BLYP run on NbV2W9 intermetallic [Immm, no. 71] (remark: doubtful: it includes the strain energy of another functional's geometry) finished: energy relative to the composition-weighted average of VW3 and NbW3 in their Fm-3m forms = 8.449 meV/atom